Formula, Space group, System, Theory, Remark, Result, measured
orthorhombic VMnGa₅, Cmmm, -, r2SCAN meta-GGA, -, K_0 109 GPa, -
hexagonal Nb₂AlB₆, P6/mmm, -, r2SCAN meta-GGA, -, mean atomic volume 9.0 Å³ per atom, -
tetragonal ordered Sr₀.₈Ca₀.₂Cl₂, I4/m, -, r2SCAN+rVV10, -, heat of formation -2.89 eV per atom, -
rock-salt ScAs, Fm-3m, (100) surface, r2SCAN+rVV10, -, work function 4.39 eV, -
tetragonal Sr₄BiAsO, I4mm, -, r2SCAN+rVV10, -, K_0 45 GPa, -
BaGa2SiSe6, P1, -, HSE06 hybrid DFT, -, net magnetic moment μ 0.00 μB/atom, -
rhombohedral Fe₆CoSi, R3m, -, r2SCAN meta-GGA, -, K_0 180 GPa, -
PtVO4, Cmmm, -, r2SCAN+U+rVV10, -, net magnetic moment μ 0.00 μB/atom, -
alpha-Li₃BO₃, -, -, r2SCAN meta-GGA, -, shear modulus 45 GPa; E 114 GPa, -
monoclinic Tl₂Ag₂ThSe₄, C2/m, -, the RPA on the volume (on r2SCAN's orbitals), -, volume in the random-phase approximation 26.58 Å³ per atom, -
hexagonal Nb₃Se₄, P6₃/m, -, r2SCAN meta-GGA, -, mass density 6.41 g/cc; decomposition energy (negative if stable) -48 meV per atom; energy of cohesion 5.23 eV per atom; D(E_F) 0.46 per eV per atom, -
tetragonal ordered ZnTe₀.₂Se₀.₈, I-4m2, -, HSE06 hybrid DFT, -, calculated min. direct gap 2.11 eV; calculated band gap with SOC 1.88 eV, -
tetragonal LiCu₂AsS₄, I-42m, -, r2SCAN meta-GGA, -, net magnetic moment μ 0.00 μB/atom, -
orthorhombic Ba₃NiO₄, Pnnm, -, HSE06 hybrid DFT, -, calculated min. direct gap 3.56 eV; mass density 5.55 g/cc; decomposition energy (negative if stable) 213 meV per atom, -
AlTaO4, Pbcn, -, "G0W0@r2SCAN, before the exciton", -, "calculated QP gap E_g (G₀W₀, no e–h interaction) 5.50 eV", -
CrCo6Ga5, Cmmm, -, r2SCAN meta-GGA, -, mean atomic volume 11.7 Å³ per atom, -
orthorhombic Mn₅FeCo₆, Cmmm, -, "PBEsol+DMFT at 600 K with a fixed double counting, paramagnetic", -, "energy gap from paramagnetic DMFT 0.0 eV; largest unscreened (instantaneous) local moment along one axis within DMFT 3.48 Bohr magnetons; maximum persistent local moment μ_loc (one Cartesian component, paramagnetic DMFT) 3.25 Bohr magnetons", -
CaSb4Te7, P-3m1, -, r2SCAN+rVV10, -, K_0 32 GPa, -
hexagonal Gd₃Ni₈Sn₄, P6₃mc, -, r2SCAN meta-GGA, -, maximum local magnetic moment 7.14 Bohr magnetons; spontaneous magnetization 1.09 T; absolute value of the spin polarization at E_F 8 %; energetic preference for ferromagnetism over the lowest-lying alternative ordering 10 meV per magnetic atom, -
tetragonal La₄Al₃O₁₀, I4/mmm, -, r2SCAN meta-GGA, -, mean atomic volume 11.7 Å³ per atom, -
hexagonal Ti₃SiC₂, P6₃/mmc, -, r2SCAN meta-GGA, -, mass density 4.51 g/cc; decomposition energy (negative if stable) -10 meV per atom; energy of cohesion 6.58 eV per atom; D(E_F) 0.36 per eV per atom, density 4.5 g/cm³ (312 MAX phase)
monoclinic InAlTe₃, Cm, -, r2SCAN+rVV10, -, heat of formation -0.46 eV per atom, -
antiperovskite Sr3SnO, Pm-3m, -, r2SCAN+rVV10, -, calculated band gap 0.00 eV, -
monoclinic Nd₃Pt₈Ga₃, C2/m, -, r2SCAN meta-GGA, 4f moments left out, net magnetic moment μ 0.00 μB/atom, -
defect chalcopyrite CdGa₂Se₄, -, -, r2SCAN meta-GGA, -, shear modulus 21 GPa; E 53 GPa, -
orthorhombic K₂Cu₂Te₅, Cmcm, -, r2SCAN meta-GGA, -, mean atomic volume 29.9 Å³ per atom, -
orthorhombic Au₂ZrAl, Pmmn, -, r2SCAN meta-GGA, -, shear modulus 20 GPa; E 57 GPa, -
tetragonal Li₂BeGeSe₄, I-4, -, r2SCAN meta-GGA, -, calculated band gap 2.30 eV, -
rock-salt CsF, Fm-3m, -, r2SCAN+rVV10, -, shear modulus 11 GPa; E 30 GPa, "shear modulus 9.61 GPa (NaCl structure, polycrystal, 298 K, Voigt-Reuss-Hill average of single-crystal constants, from single-crystal elastic constants), Young's modulus 25.41 GPa (NaCl structure, polycrystal, 298 K, Voigt-Reuss-Hill average of single-crystal constants, from single-crystal elastic constants)"
triclinic Pd₂Ag₅Au₂(001), P-1, -, r2SCAN meta-GGA, -, work function 4.78 eV, -
orthorhombic MgRhGe₂(170), Cmcm, -, r2SCAN meta-GGA, -, E_surf 1.02 J m⁻², -
orthorhombic HfTe₅(010), Cmcm, -, r2SCAN+rVV10, -, E_surf 0.14 J m⁻², -